When the (110) surface of AuCu (Pm-3m) (8.6 Å film) is calculated with rev-vdW-DF2 (remark: doubtful), the electronic DOS in a window of about ±0.2 eV centered on the Fermi energy is 0.292 states/eV per atom.
When the (001) surface of Zr3NbN3 (Cmcm) (9.2 Å film) is calculated with hybrid DFT (HSE06) (remark: doubtful: it includes the strain energy of another functional's geometry), the surface energy σ is 1.66 J m⁻².
When a Pb-for-Ga substitution (PbGa) in monoclinic GaNbO₄ (gallium niobate) (C2/m) (sublattice concentration 1/6) is calculated with DFT (r2SCAN), the length of lattice vector a is 12.81 Å, the cell length b is 3.792 Å, the c-axis length is 6.767 Å, the ⟨dNN⟩ (dopant site, 6-fold coordination) is 2.272 Å and the atomic volume change ΔΩ/Ω0 is 4.754 %.
We ran optB88-vdW on cubic RuSn(110) (Pm-3m) (4.5 Å thick layer) (remark: doubtful: it includes the strain energy of another functional's geometry) and found that its surface energy σ is 1.10 J m⁻².
We ran r²SCAN+D3(BJ) on Cl substituting for Te (site 3 of 3) in HfPt2Se3Te3 (Cm) (1 in 12) and found that its length of lattice vector a is 19.42 Å, its cell length b is 3.806 Å, its c-axis length is 6.095 Å and its atomic volume change ΔΩ/Ω0 is -1.432 %.
We ran HISS on orthorhombic Ba₂SnBi₂(001) (Immm) (10.2 Å thick layer) and found that its electronic DOS in a window of about ±0.2 eV centered on the Fermi energy is 0.405 states/eV per atom.
We ran hybrid DFT (HSE06) on a neutral Au-site vacancy (VAu) (7-fold site) in monoclinic Au₄In₂Sb (P2₁/m) (vs. pure elements, 28 atoms/cell) (remark: doubtful: it includes the strain energy of another functional's geometry) and found that its E_form is 0.63 eV.
We ran DFT (r2SCAN) on tetragonal Cd₃Se₂Te (I-4m2) and found that its length of lattice vector a is 4.450 Å, its c-axis length is 18.74 Å, its calculated density is 5.573 g/cm^3, its mean NN distance is 2.697 Å and its average bond length from Te to its 4 closest atoms is 2.810 Å.
We ran DFT (PBEsol) on monoclinic Mg₂AgInS₄ (Cm) (remark: doubtful) and found that its hole effective mass (harmonic mean over directions) is 0.815 m₀.
We ran DFT-LDA on orthorhombic Mo₃NiB₃ (Cmcm) and found that its electronic DOS in a window of about ±0.4 eV centered on the Fermi energy is 0.394 states/eV per atom.
When Zr substituting for W in δ-WN (P-6m2) (1 in 18) is calculated with DFT (PBEsol), the substitutional energy is -3.40 eV.
We ran hybrid DFT (HSE06) on the (001) surface of TiWSi (Pnma) (8.0 Å film) and found that its computed bandgap is 0.00 eV.